1. Ti2Si5C7 (R3m, #160): r²SCAN (remark: doubtful) hole mass (harmonic mean over directions) 0.904 m_e